Computed values

With PBEsol, we obtain for Li2BeSiTe4 (space group I-4) a harmonic average of the effective mass of holes over crystal directions of 0.350 mₑ, a Hill shear modulus of 13.81 GPa, a Young's modulus (Voigt–Reuss–Hill average) of 36.36 GPa, an elastic constant C11 of 48.78 GPa and an elastic constant C12 of 20.58 GPa. Calculations on GaSrSb (space group P3m1) with r2SCAN yield a harmonic average of the effective mass of holes over crystal directions of 0.262 mₑ. With BEEF-vdW, we obtain for ZnMgLi2As2 (space group P-4m2) a harmonic average of the effective mass of holes over crystal directions of 0.195 mₑ. With mTASK, we obtain for InGaTe5 (space group Cmc21) (remark: doubtful) a harmonic average of the effective mass of holes over crystal directions of 0.383 mₑ. Calculations on PdRb2H6 (space group Fm-3m) with MS1 (remark: doubtful) yield a harmonic average of the effective mass of holes over crystal directions of 4.671 mₑ. Calculations on SnLi2GeS4 (space group I-42m) with r2SCAN yield a harmonic average of the effective mass of holes over crystal directions of 0.734 mₑ. Calculations on KHSe (space group R3m) with PBEsol yield a harmonic average of the effective mass of holes over crystal directions of 0.753 mₑ, an elastic constant C11 of 24.50 GPa, an elastic constant C12 of 14.28 GPa, an elastic constant C13 of 9.15 GPa and an elastic constant C33 of 18.16 GPa. With BEEF-vdW, we obtain for HgZn3Mg2O6 (space group C2) a harmonic average of the effective mass of holes over crystal directions of 1.141 mₑ. With r2SCAN, we obtain for AlGa4ScN6 (space group P3m1) a harmonic average of the effective mass of holes over crystal directions of 0.688 mₑ. Calculations on RbKAuP (space group P21/m) with LDA yield a harmonic average of the effective mass of holes over crystal directions of 1.240 mₑ. With v2-sregTM, we obtain for LaGe2NbO8 (space group I-4m2) (remark: doubtful) a harmonic average of the effective mass of holes over crystal directions of 0.886 mₑ. With AM05, we obtain for Bi2RbTlS4 (space group C2) a harmonic average of the effective mass of holes over crystal directions of 0.549 mₑ. Calculations on MgB2GeN4 (space group I-42m) with M11-L (remark: doubtful) yield a harmonic average of the effective mass of holes over crystal directions of 0.729 mₑ. Calculations on HgMg2I4 (space group R-3m) with r2SCAN yield a harmonic average of the effective mass of holes over crystal directions of 1.915 mₑ. Calculations on Mg4BiAsN6 (space group Cm) with PBEsol (remark: doubtful) yield a harmonic average of the effective mass of holes over crystal directions of 1.425 mₑ. With HSE06, we obtain for Ag2CdGeTe4 (space group I-42m) a harmonic average of the effective mass of holes over crystal directions of 0.164 mₑ. With PBEsol, we obtain for Li4HCl2Br (space group P2/m) (remark: doubtful) a harmonic average of the effective mass of holes over crystal directions of 1.634 mₑ. Calculations on KLiS (space group P4/nmm) (on the lattice of RbLiS) with GLLB-SC (remark: doubtful) yield a harmonic average of the effective mass of holes over crystal directions of 1.469 mₑ. Calculations on In2GaAl2As5 (space group I-4m2) with r2SCAN yield a harmonic average of the effective mass of holes over crystal directions of 0.158 mₑ. Calculations on La2TeSeH2 (space group P-6m2) with r2SCAN yield a harmonic average of the effective mass of holes over crystal directions of 2.095 mₑ. Calculations on AlCd3ScO6 (space group R3m) with LDA yield a harmonic average of the effective mass of holes over crystal directions of 3.567 mₑ. Calculations on Zn4Se2STe (space group I-42m) with LDA yield a harmonic average of the effective mass of holes over crystal directions of 0.239 mₑ. With r2SCAN, we obtain for AlInMgSe3S (space group P1) (remark: doubtful) a harmonic average of the effective mass of holes over crystal directions of 1.058 mₑ. With PBEsol, we obtain for MgZn2Sc2O6 (space group R3m) a harmonic average of the effective mass of holes over crystal directions of 1.078 mₑ, a Hill shear modulus of 52.99 GPa, a Young's modulus (Voigt–Reuss–Hill average) of 142.1 GPa, an elastic constant C11 of 241.1 GPa and an elastic constant C12 of 143.8 GPa.